MoC (space group No. 187), interstitial Ta (Ta_i) diffusion by PBEsol on r²SCAN geometries (remark: not checked against measurements) → energy of the true interstitial above the lowest form, where it takes a host atom's site 1.15 eV
Nb2N (space group No. 162), interstitial Si (Si_i) diffusion by optB86b-vdW on r²SCAN geometries (remark: not checked against measurements) → energy of the true interstitial above the lowest form, where it takes a host atom's site 0.60 eV
HfB2 (space group P6/mmm), Ag migration by the interstitial mechanism by r2SCAN meta-GGA (remark: not checked against measurements) → energy of the true interstitial above the lowest form, where it takes a host atom's site 3.79 eV